Calculated properties

the elementary step Ti(CH$_3$)Cl* → TiCl* + CH$_3$* on TiN(100) with mixed N/Ti termination was studied in RPBE//rev-vdW-DF2, where its activation barrier from the adsorbed reactant equals 1.52 eV.